DFT results

According to transition-state theory on r2SCAN+rVV10, a single Co adatom on Co(0001) with a quarter monolayer of N (remark: not checked against measurements; the added element's arrangement is assumed; the prefactor is assumed, and may be tenfold off) has a hop frequency per pathway in the easiest direction at 25 °C of 0.00014 s⁻¹, a hop frequency per pathway in the easiest direction at 100 °C of 0.39 s⁻¹, a hop frequency per pathway in the easiest direction at 250 °C of 3500 s⁻¹ and a hop frequency per pathway in the easiest direction at 400 °C of 590000 s⁻¹. At the rev-vdW-DF2//r2SCAN+rVV10 level, a full inhibitor layer of trimethoxy(propyl)silane (bound by Si(nPr)(OMe)3 + H* → SiC5H13O2* + CH4O) on hydroxylated monoclinic ZrO2(-111), with 4.5 bridging OH per nm² (1.33 nm² cell, 2.3 molecules per nm²) (remark: r2SCAN+rVV10 missed its lab check on layers' densities and losses; sensitive to the site) shows a reaction energy per molecule, averaged over the layer of -1.55 eV and an energy change on re-adsorption of the most loosely bound inhibitor molecule of -1.65 eV.